Computed values

Compound	Symmetry	Functional	Mean atomic volume [Å3/atom]
Cr2GeTe3	P-6m2	r²SCAN+rVV10	24.6